DFT results

At the DFT (PBEsol) level, orthorhombic WRh5(010) surface (#38) (5.4 Å thin film) shows an electron work function of 4.71 eV.

According to r2SCAN+SOC, tetragonal Hf3Ru2Ir(110) surface (#123) (9.2 Å thin film) has an electron work function of 4.41 eV.